a fit to the RPA's screening (on r2SCAN's bands) gives AlAs₄LiSi₂ (I-4) an inverse range of the screening of 1.19 Å⁻¹.
a fit to the RPA's screening (on r2SCAN's bands) predicts that Cs₂O₄TiZn (P2₁) has an inverse range of the screening of 1.31 Å⁻¹.
a fit to the RPA's screening (on r2SCAN's bands) predicts that AlBe₃PSe₃ (Pmc2₁) has an inverse range of the screening of 1.25 Å⁻¹.
a fit to the RPA's screening (on r2SCAN's bands) gives orthorhombic InS an inverse range of the screening of 1.23 Å⁻¹.
a fit to the RPA's screening (on r2SCAN's bands) gives γ-AlLiO₂ an inverse range of the screening of 1.36 Å⁻¹.
a fit to the RPA's screening (on r2SCAN's bands) predicts that Al₇BN₈ (P3m1) has an inverse range of the screening of 1.40 Å⁻¹.
a fit to the RPA's screening (on r2SCAN's bands) predicts that CdIn₂P₄Si (I-42m) has an inverse range of the screening of 1.21 Å⁻¹.
a fit to the RPA's screening (on r2SCAN's bands) predicts that S₅SeZr₃ (P31m) has an inverse range of the screening of 1.27 Å⁻¹.
a fit to the RPA's screening (on r2SCAN's bands) gives tetragonal GeO₂ an inverse range of the screening of 1.52 Å⁻¹.
a fit to the RPA's screening (on r2SCAN's bands) gives AgGaSe₄Zn₂ (Pc) an inverse range of the screening of 1.21 Å⁻¹.
a fit to the RPA's screening (on r2SCAN's bands) gives chalcopyrite BeN₂Si an inverse range of the screening of 1.49 Å⁻¹.
a fit to the RPA's screening (on r2SCAN's bands) predicts that InNbO₃ (R3m) has an inverse range of the screening of 1.36 Å⁻¹.
a fit to the RPA's screening (on r2SCAN's bands) gives GeO₆Ti₂ (I4₁/amd) an inverse range of the screening of 1.39 Å⁻¹.
a fit to the RPA's screening (on r2SCAN's bands) predicts that Ba₂O₅Sc₂ (Pbam) has an inverse range of the screening of 1.39 Å⁻¹.
a fit to the RPA's screening (on r2SCAN's bands) predicts that W3MoS8 (P-6m2) has an inverse range of the screening of 1.37 Å⁻¹.
a fit to the RPA's screening (on r2SCAN's bands) gives Ga₄Se₅Zn (P-3m1) an inverse range of the screening of 1.21 Å⁻¹.
a fit to the RPA's screening (on r2SCAN's bands) predicts that HfN₄TiZn₂ (Pc) has an inverse range of the screening of 1.40 Å⁻¹.
a fit to the RPA's screening (on r2SCAN's bands) gives O₄Sc₂Sr (Cmcm) an inverse range of the screening of 1.44 Å⁻¹.
a fit to the RPA's screening (on r2SCAN's bands) gives BaBr₃Na (Cmcm) an inverse range of the screening of 1.20 Å⁻¹.
a fit to the RPA's screening (on r2SCAN's bands) gives rhombohedral BiAlO3 (R3c) an inverse range of the screening of 1.42 Å⁻¹.
a fit to the RPA's screening (on r2SCAN's bands) gives Be₄HgI₁₀ (I-4) an inverse range of the screening of 1.02 Å⁻¹.
a fit to the RPA's screening (on r2SCAN's bands) gives CF-type Al₂CaO₄ an inverse range of the screening of 1.50 Å⁻¹.
a fit to the RPA's screening (on r2SCAN's bands) gives Sr2AuScO4 (I4/mcm) an inverse range of the screening of 1.34 Å⁻¹.
a fit to the RPA's screening (on r2SCAN's bands) predicts that HgGe4Te5 (P3m1) has an inverse range of the screening of 1.18 Å⁻¹.
a fit to the RPA's screening (on r2SCAN's bands) gives Cu₄MoO₅ (I-4) an inverse range of the screening of 1.32 Å⁻¹.
a fit to the RPA's screening (on r2SCAN's bands) gives Br₂Cl₆K₆Mg (Fm-3m) an inverse range of the screening of 1.23 Å⁻¹.
a fit to the RPA's screening (on r2SCAN's bands) predicts that Mg2AlF7 (P-1) has an inverse range of the screening of 1.50 Å⁻¹.
a fit to the RPA's screening (on r2SCAN's bands) gives B₄Be₃Na₆O₁₂ (R3c) an inverse range of the screening of 1.34 Å⁻¹.
a fit to the RPA's screening (on r2SCAN's bands) gives wolframite-type GaTaO4 (P2/c) an inverse range of the screening of 1.47 Å⁻¹.
a fit to the RPA's screening (on r2SCAN's bands) predicts that Cd3Ge2Te3Se2 (R3m) has an inverse range of the screening of 1.15 Å⁻¹.
a fit to the RPA's screening (on r2SCAN's bands) predicts that Cu3GaAl2O6 (P-3m1) has an inverse range of the screening of 1.40 Å⁻¹.
a fit to the RPA's screening (on r2SCAN's bands) predicts that Li₂NbO₄Ta (Pmma) has an inverse range of the screening of 1.41 Å⁻¹.